crystal, symmetry, theory, remark, computed band gap [eV]
orthorhombic SrDy2S4 (strontium dysprosium sulfide), "Pnma, No. 62", HSE06 hybrid DFT, 4f levels left out, 2.69
triclinic Mn2Fe3Sn(PO4)6, "P1, No. 1", HSE06 hybrid DFT, -, 0.64
monoclinic C13H9Cu2N3O4, "Pc, No. 7", HSE06 hybrid DFT, -, 2.87
monoclinic K2AgPuCl8 (potassium silver plutonium chloride), "P2/m, No. 10", HSE06 hybrid DFT, -, 1.37
monoclinic BaP4O11, "P21/c, No. 14", HSE06 hybrid DFT, -, 7.15
monoclinic Na3LaBi2S6 (sodium lanthanum bismuth sulfide), "C2/m, No. 12", HSE06 hybrid DFT, -, 2.96
trigonal KCaUBr6 (potassium calcium uranium bromide), "P-31c, No. 163", r²SCAN+U, -, 2.53
rhombohedral Na3Li5Br8 (sodium lithium bromide), "R-3m, No. 166", HSE06 hybrid DFT, -, 5.79
FeInGaF6, C2, r²SCAN+U, -, 3.02
tetragonal Sr3Rh2O7 (strontium rhodium oxide), "I4/mmm, No. 139", HSE06 hybrid DFT, -, 0.00
hexagonal ZrTiCSb, "P-6m2, No. 187", r2SCAN meta-GGA, -, 0.00
RbPuO(AsO4), C2/c, HSE06 hybrid DFT, -, 2.72
orthorhombic La3PuO7 (lanthanum plutonium oxide), "Cmcm, No. 63", HSE06 hybrid DFT, -, 2.96
C12H9BrO, Cc, HSE06 hybrid DFT, -, 4.36
triclinic Li4MnFe3(BO3)4, "P1, No. 1", HSE06 hybrid DFT, -, 3.61
monoclinic BaMo2O3(PO4)(P2O7), "Cc, No. 9", HSE06 hybrid DFT, -, 1.75
orthorhombic Fe3Rh2Pd3 intermetallic, "Pmmm, No. 47", HSE06 hybrid DFT, -, 0.00
C5H16N2O11S2U, P-1, HSE06 hybrid DFT, -, 4.14
orthorhombic magnesium arsenate (Mg3(AsO4)2), "Cmce, No. 64", HSE06 hybrid DFT, -, 5.08
monoclinic Y5Al intermetallic, "C2/m, No. 12", r2SCAN meta-GGA, -, 0.00
tetragonal Ba2Pt4CuAs3 (barium platinum copper arsenide), "P-4m2, No. 115", r2SCAN meta-GGA, -, 0.00
rhombohedral Y2SiAt2, "R-3m, No. 166", HSE06 hybrid DFT, -, 0.46
Ba6Y3Cu6Co3O22, P2/m, HSE06 hybrid DFT, -, 0.00
GaRh2Se4, Fd-3m, HSE06 hybrid DFT, -, 0.00